IrPtNi2Al4 in I4mm, +3% uniaxial deformation along [110] / PBEsol / DOS within ~0.2 eV of EF: 0.471 states/eV per atom / strain-induced change in total energy: 2.143 meV/atom / uniaxial stress σ (positive in tension): 1.345 GPa
BaMgAu in P4/nmm / PBEsol / DOS within ~0.2 eV of EF: 0.729 states/eV per atom / Hill shear modulus: 10.66 GPa / polycrystalline Young's modulus (Hill): 28.03 GPa / elastic stiffness c11: 52.13 GPa / elastic stiffness c12: 27.10 GPa / elastic stiffness c13: 22.03 GPa
Ta9Cu in Cmmm, pressure: 4.5 GPa / r2SCAN / DOS within ~0.2 eV of EF: 1.163 states/eV per atom
Ge3Se4 in C2/m, (010)-plane biaxial strain: -0.8% / LDA / DOS within ~0.2 eV of EF: 0.369 states/eV per atom